Within rev-vdW-DF2, the (10-10) surface of Y3Rh2PdIn3 (space group P-62m) (19.4 Å film) is found to have a density of states within about 0.2 eV of the Fermi level of 0.699 states/eV per atom.

Sulfur incorporated on the selenium sublattice (site 6 of 7) in Zr₂Hf₃Se₇Te₃ (space group #156) (1/21 substitution) was studied in r2SCAN+D3(BJ), where its density of states within about 0.4 eV of the Fermi level equals 0.182 states/eV per atom.

In₄Zn₃MgAs₄Se₄ (space group #160) was studied in PET-OMat-S (machine-learned potential), where its shear modulus (Hill average) equals 23.22 GPa, its Young's modulus (Hill average) equals 60.08 GPa, its elastic constant C11 equals 85.63 GPa, its elastic constant C12 equals 33.98 GPa, its elastic constant C13 equals 27.31 GPa and its elastic constant C33 equals 88.32 GPa.

Within r2SCAN, a neutral As-on-Ni antisite in Mg2Ni3As (space group R-3m) (24-atom cell) is found to have a mean outward shift of the defect site's first shell of neighbours of 0.046 Å and a largest shift of a host atom of 0.184 Å.

A neutral magnesium vacancy (next to 4 Ag and 4 Mg) in AgLaMg₂ (space group #216) (64-atom simulation cell) was studied in MS-B86bl, where its density of states within about 0.4 eV of the Fermi level equals 0.628 states/eV per atom.

Within PBEsol, a (010) slab of Ti₅Sb (space group #65) (t_film = 13.0 Å) is found to have a density of states within about 0.2 eV of the Fermi level of 1.591 states/eV per atom.

A neutral iridium-on-rhodium antisite defect in RhIrBaP₂ (space group #119) (25-atom simulation cell) was studied in HSE06, where its density of states within about 0.4 eV of the Fermi level equals 0.385 states/eV per atom.

NiIn3 (space group P42/mnm) was studied in PBEsol, where its lowest optical phonon at the zone centre (negative if imaginary) equals 23.29 cm⁻¹.

An atomically thin sheet of Te₂SeO₇ was studied in HISS, where its electron affinity equals 4.26 eV.

Chlorine incorporated on the sulfur sublattice (4-fold site) in Co₈RuS₈ (space group #139) (1/16 substitution) was studied in PET-OMat-S (machine-learned potential), where its substitution energy equals 1.06 eV.

Within RS-DDH, InNbO4 (space group P2/c) is found to have a computed widest gap near the Fermi level of 5.276 eV and a computed gap between filled and empty levels of 5.276 eV.

Cobalt incorporated on the iron sublattice in a sheet of NiFe₂Te₂ (1/8 substitution) was studied in HSE06 (remark: doubtful: it includes the strain energy of another functional's geometry), where its substitution energy equals -0.04 eV.

CsO₄I (space group #141) was studied in HSE06, where its electron effective mass equals 0.66 electron masses.

A neutral antimony vacancy (5-fold site) in ZnTi₂Sb₃ (space group #115) (24-atom supercell, referenced to the pure elements) was studied in SOGGA (remark: doubtful: it includes the strain energy of another functional's geometry), where its formation energy equals 3.13 eV.

Within r2SCAN, the (110) surface of IrRhIn2 (space group Fm-3m) (4.5 Å film) is found to have a surface energy of 1.38 J/m².

Within PBEsol, a (100) slab of Co₃Cr (space group #139) (t_film = 3.5 Å) is found to have a mean distance to the nearest neighbour of 2.365 Å, a distance between the film's outermost nuclei of 2.567 Å and a shortest distance between two atoms of 2.306 Å.